compound & symmetry & system & functional & remark & V-rich activation energy for diffusion via equilibrium vacancies [eV] & N-rich activation energy for diffusion via equilibrium vacancies [eV] \\
\hline
VN & P-6m2 & Li migration by the vacancy mechanism, on V's site, paired with a vacancy of V, rich limits set by the pure elements or spontaneous vacancies, ignoring other compounds & RPBE on r2SCAN geometries & the same calculation in r2SCAN missed its lab check; a structure wasn't relaxed in its final electronic state; diffusion in real samples may be far faster & 5.68 & 3.74 \\